DFT results

- half-Heusler TiNiSi: DFT (PBE) shear modulus (Hill average) 93.53 GPa, Young's modulus (Hill average) 234.2 GPa, elastic constant C11 265.2 GPa, elastic constant C12 103.6 GPa, elastic constant C44 103.2 GPa
- TiAgMoAl₅ (space group P4/mmm, #123): PET-OMat-S (machine-learned potential) shear modulus (Hill average) 65.03 GPa, Young's modulus (Hill average) 165.0 GPa, elastic constant C11 176.7 GPa, elastic constant C12 100.5 GPa, elastic constant C13 83.26 GPa, elastic constant C33 181.3 GPa